[LAK on r2SCAN geometries] amorphous In-Ga-Zn oxide (In:Ga:Zn = 2:3:1), Ga atom (bonded to 4 O at 1.89 Å), defect-free, quenched sample 1 (remark: such values missed their lab check; a learned potential made the glass): NQCC C_Q for Ga-71 = -20.9 MHz
[rev-vdW-DF2] CH2NC adsorbed on Ru/Si-terminated CsCl-type RuSi(110) (remark: this method missed its lab check): ΔE_form with CH₄, NH₃ and H₂ gases as the energy reference = 3.54 eV
[PBE0-D3(BJ)] gaseous BCl3(OH2): min. d(B-Cl) (central atom–ligand) = 1.790 Å, longest B-Cl bond length, centre to ligand = 1.820 Å, B-O bond length (central atom to ligand) = 1.656 Å, partial charge on the central B from IAO population analysis = 0.19 e, QTAIM atomic charge q(B) at the central atom = 2.08 e
[rev-vdW-DF2//r2SCAN+rVV10] NH₂/NH-terminated amorphous Si₃N₄ (4.3 NH₂/nm², 4.3 NH/nm²), reaction N-[C2H6ClSi]* + Ru(EtCp)2 → N-Ru(EtCp)* + [C2H6ClSi]EtCp (Ru(EtCp)2 = bis(ethylcyclopentadienyl)ruthenium) at a full inhibitor layer of dichlorodimethylsilane (bound by SiMe2Cl2 + H* → SiC2H6Cl* + HCl; 2.6 per nm²), less one molecule per cell,, 1.16 nm² supercell (remark: not checked against measurements; from a constrained structure, not a true saddle; its edge-sharing tetrahedra may be unusually reactive; one patch of a glass that a learned potential made; the slab has a lower form): transition-state energy referenced to the reactants at infinite separation = 5.07 eV, activation barrier from the adsorbed state = 5.89 eV
[r2SCAN+rVV10] freestanding HfO₂ membrane with (001) faces and 6 cation layers, derived from the polar oIII polymorph (Pca2_1), polarized along c, with OH⁻ and H⁺ bound to the positive and negative surfaces respectively, each at a coverage of 1 per 26 Å² (remark: not checked against measurements): surface energy γ (mean of both faces, relative to the crystal and free H2O at 0 K) = 1.56 J/m², excess energy over the bulk monoclinic (P21/c) polymorph and free H₂O molecules at 0 K = 471.3 meV per cation, E(parent bulk) − E(monoclinic P21/c bulk) = 44.8 meV per cation
[PBEsol] 8-formula-unit perovskite BaTiO₃ cell containing 1 Al and 1 Ta in place of Ti atoms, lowest-energy configuration found, relaxed to zero stress, space group Cm (remark: not checked against measurements): lowest zone-center optical phonon frequency of the 40-atom cell without LO-TO splitting = 97 cm-1, maximum optical phonon frequency at Γ (40-atom cell, LO–TO splitting neglected) = 805 cm-1
[HSE06] zinc-blende silicon carbide, Er on the Si site (remark: not checked against measurements): upper limit of the stable charge-state range = 1 e, minimum stable charge state = -1 e
[r2SCAN on r2SCAN+rVV10 geometries] bare C54-TiSi2(001), C atom (bonded to O and W, and to 2 Si and Ti of the surface; one of 2 alike) of intact adsorbed W(CO)6, coverage 0.64 per nm² (remark: the thin slab distorts; the surface is metastable, as it has a lower form; at best metastable, as a reacted form is lower): Bader atomic charge q(C) in the electronic ground state = -1.09 e, final-state Bader charge of C, including the core-hole charge = -1.30 e, increase in the adsorbate's Bader electron population with the core hole (an overestimate of the charge transfer) = 0.83, range (max − min) of C 1s shifts over like atoms in the initial-state approximation = 0.21 eV